According to r²SCAN, La2CoNiC [P4/mmm, tetragonal] has an average Bader charge of La of 1.42 e, an average Bader charge of Co of -0.17 e, an average Bader charge of Ni of -1.14 e and an average Bader charge of C of -1.53 e.
According to r²SCAN, La2AgZn6 [Fm-3m, cubic] has a Zn 3d orbital occupancy per atom of 10 and an occupied Zn 3d band centre relative to E_F of -7.26 eV.
At the r²SCAN level, SrSi (strontium monosilicide) [Cmcm, orthorhombic] shows an interband part of Im ε(ω) at a photon energy of 0.5 eV of 14, an interband part of Im ε(ω) at a photon energy of 0.75 eV of 9.2, an interband part of Im ε(ω) at a photon energy of 1 eV of 5.1, an interband part of Im ε(ω) at a photon energy of 1.25 eV of 6.5, an interband part of Im ε(ω) at a photon energy of 1.5 eV of 6.1 and an interband part of Im ε(ω) at a photon energy of 2 eV of 8.4.
At the r2SCAN+rVV10 level, Y2Se3 (diyttrium triselenide) [C2/m, monoclinic] shows a conduction-band density-of-states effective mass of 0.66 m0, a CB effective density of states at room temperature of 1.4e+19 cm^-3, an E_CB2 − E_CB1 of 0.66 eV, a hole effective mass of 0.73 m0, a m_h* (DOS) of 0.86 m0 and an effective DOS N_v (T = 300 K) of 2e+19 cm^-3.
At the r²SCAN level, Sc6Ru5Zn [Immm] shows an average Bader charge of Sc of 1.48 e, an average Bader charge of Ru of -1.60 e and an average Bader charge of Zn of -0.87 e.
According to r²SCAN, MgIr2Sn [P4/mmm, tetragonal] has an intensity reflection coefficient at 450 nm of 46 %, an intensity reflection coefficient at 550 nm of 49 %, an intensity reflection coefficient at 633 nm of 50 % and an intensity reflection coefficient at 650 nm of 50 %.
According to r²SCAN, Ni5AlSi [P4/mmm] (remark: metallic, and in good metals electrons carry most of the heat) has a ratio of bulk modulus to shear modulus of 2.39, a longitudinal speed of sound of 6.50 km/s, a transverse elastic wave velocity v_t of 3.37 km/s, an average elastic wave velocity v_m of 3.77 km/s, a Debye temperature of 499 K and a minimal lattice thermal conductivity (k_min) of 1.5 W/mK.
According to HSE06, K2NaPuO5 [Immm] has a calculated E_g (direct) of 3.22 eV.
At the r²SCAN level, MnRhGe [P-62m, hexagonal] shows an elastic stiffness C11 of 258 GPa, an elastic stiffness C12 of 125 GPa, an elastic stiffness C13 of 122 GPa, an elastic stiffness C33 of 199 GPa and an elastic stiffness C44 of 77.5 GPa.
At the r2SCAN+rVV10 level, InHCl [I4/mmm] shows an electron effective mass of 0.69 m0.
According to r²SCAN, Lu4Al2O9 (LuAM) [P21/c, monoclinic] has a shortest Al–O bond length of 1.73 Å and a shortest Lu–O bond length of 2.15 Å.
According to r²SCAN, RaAm(CO3)2F [R-3m] has a ΔH_f of -2.54 eV atom⁻¹.
At the r²SCAN level, Hf2ZrIn [I4/mmm] shows an average Bader charge of Hf of 0.30 e, an average Bader charge of Zr of 0.69 e and an average Bader charge of In of -1.29 e.
According to r²SCAN, ZrFeRh4Zn2 [P4/mmm, tetragonal] has a worst-axis ρ_0λ of 33.2 ×10⁻¹⁶ Ω m² and a spin polarization of the current of 21 %.
According to r2SCAN+rVV10, RbAg2ICl6 [P1, triclinic] has a ⟨V_Bader⟩(Rb) of 27.7 Å^3, a ⟨V_Bader⟩(Ag) of 21.7 Å^3, a ⟨V_Bader⟩(I) of 28.4 Å^3 and a ⟨V_Bader⟩(Cl) of 29.1 Å^3.
At the r2SCAN+rVV10 level, C11H11FO2 [P21] shows an energy separation between the two highest valence bands of 0.00 eV.